## Ge (Fd-3m), ordered alloy with Ga on 1 of 16 Ge sites, neutral Ge15Ga cell of symmetry R3m
r²SCAN results
remark: good to about 1 Å³
misfit volume per Ga solute atom with respect to the pure host: 0.8 Å³

## hexagonal gallium nitride, N vacancy defect paired with a Ge atom occupying a Ga lattice site, M_tot = 0 μ_B at q = +2, M_tot = 1 μ_B at q = +1, metastable state at q = +1
r²SCAN results
remark: the pair isn't bound at some charges; such values missed their lab check
0 K emission peak width (FWHM) for capture of a VBM hole by the +1 charge state: 0.35 eV

## ZB gallium arsenide, As vacancy defect paired with a Be atom occupying a Ga lattice site, spin state with total moment 1 μB for defect charge -1 and 0 μB for defect charge -2
HISS results
remark: one charge is never the lowest (negative U); the pair isn't bound at some charges; one vibration describes it poorly; such barriers missed their lab check, and real ones can be far lower
classical barrier for electron capture at charge state -1 (configuration-coordinate diagram): 0.07 eV
E_b (Marcus), electron capture, q = -1: 0.02 eV

## shorted capacitor of wurtzite Al0.67Sc0.33N (0001) on Pt(111) and under Ti(0001), 8 cation planes thick, ordered alloy with zigzag chains of the rarer cation, fcc Pt and hcp Ti strained to fit the film, single domain, polarized toward the top interface
TASK on r2SCAN+rVV10 geometries results
remark: the same calculation in HSE06 missed its lab check; an electrode reconstructed; an interface reacted
Schottky barrier for electrons Φ_Bn (P away from the contact): 1.97 eV
electron Schottky barrier height with polarization pointing toward the interface: 1.20 eV
E_F − E_V at the interface that the polarisation points away from: 1.65 eV
hole Schottky barrier height with polarization pointing toward the interface: 2.42 eV